Computed values

crystal  case  method  remark  Ta 4f7/2 core ionization energy (relative to the vacuum level of the surface with no adsorbate, calibrated using one experimental peak) [eV]
β-Si3N4(0001) with 6.0 OH and 6.0 NH per nm²  Ta atom (in C16H40N4Ta, which has no bond to the surface; bonded to 4 N) of reacted Ta(NtBu)(NEt2)3 (turned into C16H40N4Ta (with H from the slab, with no bond to the surface)), coverage 0.67 per nm²  PBEsol ΔSCF on r²SCAN+rVV10 geometries  its lab check passed, but had no case like this; the surface is metastable, as it has a lower form; its calibration, in a metal, may not carry over; other products may be lower; less sure for a transition metal in a compound  29.73